DFT results

[r2SCAN] IrScNi2MgLi5O10(021) slab (space group C2, No. 5): surface energy σ = 1.2 J/m^2